Q: What does r²SCAN+rVV10 give for monoclinic bismuth molybdenum oxide (Bi₂Mo₃O₁₂) in P2₁/c?
A: The heat of formation is -1.95 eV/atom.

Q: What does DFT-r2SCAN give for orthorhombic indium molybdenum oxide (In₂MoO₆) in P2₁2₁2₁?
A: The heat of formation is -1.91 eV/atom.

Q: What does DFT-r2SCAN give for orthorhombic copper hafnium oxide (Cu₂HfO₅) in Imm2?
A: The heat of formation is -1.60 eV/atom.

Task: estimate the r²SCAN+U result for rhombohedral CdGe₂VO₆ in R3.
Answer: heat of formation -1.86 eV/atom

Task: estimate the DFT-r2SCAN result for SrPdBi2 in Pmm2 (no spin).
Answer: heat of formation -0.60 eV/atom

Task: estimate the r²SCAN+rVV10 result for orthorhombic copper tungsten selenide (Cu₄WSe₅) in C222₁.
Answer: heat of formation -0.25 eV/atom

Task: estimate the r²SCAN+rVV10 result for GeSiSe4 in I222.
Answer: heat of formation -0.37 eV/atom

Q: What does DFT-r2SCAN give for monoclinic lithium calcium iron nitride (LiCaFeN₂) in P2₁/c?
A: The heat of formation is -0.75 eV/atom.

Q: What does r²SCAN+rVV10 give for triclinic SbS₂F₆ in P1̄?
A: The heat of formation is -1.92 eV/atom.

Task: estimate the DFT-r2SCAN result for rhombohedral nickel silicide (NiSi₉) in R3̄m.
Answer: heat of formation -0.08 eV/atom

Task: estimate the r²SCAN+rVV10 result for hexagonal bismuth tin chloride (BiSnCl₅) in P6₃/m.
Answer: heat of formation -0.97 eV/atom

Task: estimate the r²SCAN+rVV10 result for Bi2Ni2S5 in C2/m.
Answer: heat of formation -0.38 eV/atom

Task: estimate the DFT-PBEsol result for orthorhombic CdPo in Pnnm.
Answer: heat of formation -0.16 eV/atom

Task: estimate the DFT-r2SCAN result for trigonal manganese titanium nitride (MnTiN₂) in P3m1.
Answer: heat of formation -1.23 eV/atom

Q: What does DFT-r2SCAN give for hexagonal La-Cu-In compound La₂CuIn₃ in P6/mmm?
A: The heat of formation is -0.55 eV/atom.

Q: What does DFT-r2SCAN give for BaCrMoTe4 in P1?
A: The heat of formation is -0.81 eV/atom.

Task: estimate the r²SCAN+U result for cubic titanium vanadium oxide (TiV₂O₄) in Fd3̄m.
Answer: heat of formation -2.69 eV/atom

Task: estimate the DFT-r2SCAN result for cubic copper scandium oxide (CuSc₃O₆) in Ia3̄.
Answer: heat of formation -2.97 eV/atom

Task: estimate the DFT-r2SCAN result for monoclinic gallium boride (Ga₇B₃) in C2/m.
Answer: heat of formation 0.13 eV/atom

Task: estimate the DFT-r2SCAN result for orthorhombic calcium zinc phosphide (Ca₂ZnP₂) in Cmc2₁.
Answer: heat of formation -1.16 eV/atom

Q: What does DFT-r2SCAN give for hexagonal barium chromium ruthenium oxide (Ba₂CrRuO₆) in P6₃mc?
A: The heat of formation is -2.42 eV/atom.

Q: What does r²SCAN+rVV10 give for orthorhombic zinc niobium selenide (ZnNb₂Se₄) in Pnnm (NSP calculation)?
A: The heat of formation is -0.91 eV/atom.

Q: What does DFT-r2SCAN give for orthorhombic CaRuSiSe₅ in Pmmn?
A: The heat of formation is -0.68 eV/atom.

Task: estimate the DFT-r2SCAN result for monoclinic SrCuAsF₇ in P2₁/m.
Answer: heat of formation -2.70 eV/atom